We ran HSE12 on C11b AlCr2 (I4/mmm) (+1% axial strain in the [100] direction) and found that its theoretical VBM–CBM gap is 0.00 eV.
We ran BEEF-vdW on wurtzite cadmium(II) selenide ((10-10) plane strained biaxially by +1%) and found that its theoretical VBM–CBM gap is 0.47 eV. Measurements on unstrained CdSe (α, P63mc) find a band gap of 1.74 eV (298 K).